monoclinic Au3O6TaZn2 (space group C2/m, #12)
functional: the study of doping limits (r2SCAN, against HSE06's band edges)
p-type pinning energy relative to the VBM: -0.52 eV
n-type Fermi-level pinning position below the conduction band edge: 1.77 eV

tetragonal ordered BaMg0.5Zn1.5As2 (space group P42/mcm, #132)
functional: the study of doping limits (r2SCAN+rVV10, against HSE06's band edges)
p-type pinning energy relative to the VBM: -0.95 eV
n-type Fermi-level pinning position below the conduction band edge: -0.28 eV

orthorhombic dicalcium lead tetraoxide (space group Pbam, #55)
functional: the study of doping limits (r2SCAN, against HSE06's band edges)
p-type pinning energy relative to the VBM: 1.18 eV
n-type Fermi-level pinning position below the conduction band edge: -0.05 eV

monoclinic KSb (space group P21/c, #14)
functional: the study of doping limits (r2SCAN+rVV10, against HSE06's band edges)
p-type pinning energy relative to the VBM: -0.54 eV
n-type Fermi-level pinning position below the conduction band edge: -0.39 eV

orthorhombic CaFNOSr2 (space group Imm2, #44)
functional: the study of doping limits (r2SCAN, against HSE06's band edges)
p-type pinning energy relative to the VBM: 0.84 eV
minimum of the electron and hole doping limits: 0.84 eV

orthorhombic Ba4Lu6O13 (space group Iba2, #45)
functional: the study of doping limits (r2SCAN, against HSE06's band edges)
p-type pinning energy relative to the VBM: 0.39 eV

tetragonal O8Sn3Zr (space group P-421m, #113)
functional: the study of doping limits (r2SCAN, against HSE06's band edges)
p-type pinning energy relative to the VBM: 0.88 eV
n-type Fermi-level pinning position below the conduction band edge: -0.85 eV

orthorhombic BeK2S2 (space group Ibam, #72)
functional: the study of doping limits (r2SCAN, against HSE06's band edges)
p-type pinning energy relative to the VBM: 0.05 eV
n-type Fermi-level pinning position below the conduction band edge: 0.93 eV

triclinic Ga2S3TeZn (space group P1, #1)
functional: the study of doping limits (r2SCAN, against HSE06's band edges)
p-type pinning energy relative to the VBM: 0.84 eV
n-type Fermi-level pinning position below the conduction band edge: 0.84 eV
minimum of the electron and hole doping limits: 0.84 eV

Li6TaSb17O48 (space group C2/m)
functional: the study of doping limits (r2SCAN, against HSE06's band edges)
p-type pinning energy relative to the VBM: 1.58 eV
n-type Fermi-level pinning position below the conduction band edge: -1.67 eV

K3SbS3 (space group P213)
functional: the study of doping limits (r2SCAN+rVV10, against HSE06's band edges)
p-type pinning energy relative to the VBM: 0.01 eV
n-type Fermi-level pinning position below the conduction band edge: 0.51 eV

orthorhombic InLaS3SeSr (space group Pnma, #62)
functional: the study of doping limits (r2SCAN+rVV10, against HSE06's band edges)
p-type pinning energy relative to the VBM: 1.05 eV
n-type Fermi-level pinning position below the conduction band edge: 0.53 eV
minimum of the electron and hole doping limits: 0.53 eV

rhombohedral KSScSe (space group R3m, #160)
functional: the study of doping limits (r2SCAN, against HSE06's band edges)
p-type pinning energy relative to the VBM: -0.33 eV
n-type Fermi-level pinning position below the conduction band edge: -0.55 eV
higher of the two doping limits, each measured into the gap from its band edge: -0.33 eV

AgAu6Sc7O14 (space group R-3)
functional: the study of doping limits (r2SCAN, against HSE06's band edges)
p-type pinning energy relative to the VBM: -1.34 eV
n-type Fermi-level pinning position below the conduction band edge: 1.95 eV

RaY2Se4 (space group Pnma)
functional: the study of doping limits (r2SCAN, against HSE06's band edges)
p-type pinning energy relative to the VBM: -0.45 eV
n-type Fermi-level pinning position below the conduction band edge: -0.88 eV
higher of the two doping limits, each measured into the gap from its band edge: -0.45 eV

tetragonal ordered Sn0.1Ge0.9 (space group I-4m2, #119)
functional: the study of doping limits (r2SCAN+rVV10, against HSE06's band edges)
p-type pinning energy relative to the VBM: -1.45 eV
n-type Fermi-level pinning position below the conduction band edge: -0.45 eV

rhombohedral cadmium carbodiimide (space group R-3m, #166)
functional: the study of doping limits (r2SCAN, against HSE06's band edges)
p-type pinning energy relative to the VBM: 0.53 eV
n-type Fermi-level pinning position below the conduction band edge: 1.03 eV
higher of the two doping limits, each measured into the gap from its band edge: 1.03 eV

hexagonal KNbS2 (space group P63/mmc, #194)
functional: the study of doping limits (r2SCAN, against HSE06's band edges)
p-type pinning energy relative to the VBM: -2.43 eV
n-type Fermi-level pinning position below the conduction band edge: 1.31 eV

tetragonal AgLiO4SiZn (space group I-4, #82)
functional: the study of doping limits (r2SCAN, against HSE06's band edges)
p-type pinning energy relative to the VBM: 0.57 eV
n-type Fermi-level pinning position below the conduction band edge: 1.30 eV
minimum of the electron and hole doping limits: 0.57 eV

orthorhombic BaLu2S4 (space group Cmcm, #63)
functional: the study of doping limits (r2SCAN, against HSE06's band edges)
p-type pinning energy relative to the VBM: 0.10 eV
n-type Fermi-level pinning position below the conduction band edge: -1.37 eV
higher of the two doping limits, each measured into the gap from its band edge: 0.10 eV

orthorhombic mercury(II) telluride (space group Pnnm, #58)
functional: the study of doping limits (r2SCAN+rVV10, against HSE06's band edges)
p-type pinning energy relative to the VBM: -0.18 eV
n-type Fermi-level pinning position below the conduction band edge: -0.11 eV

orthorhombic copper indium ditelluride (space group Pmc21, #26)
functional: the study of doping limits (r2SCAN+rVV10, against HSE06's band edges)
p-type pinning energy relative to the VBM: -0.30 eV
n-type Fermi-level pinning position below the conduction band edge: 0.25 eV

monoclinic Cu2MgO4Ti (space group C2/c, #15)
functional: the study of doping limits (r2SCAN, against HSE06's band edges)
p-type pinning energy relative to the VBM: 0.23 eV
n-type Fermi-level pinning position below the conduction band edge: 1.28 eV

rhombohedral ordered GaTe0.5Se0.5 (space group R3m, #160)
functional: the study of doping limits (r2SCAN+rVV10, against HSE06's band edges)
p-type pinning energy relative to the VBM: -0.89 eV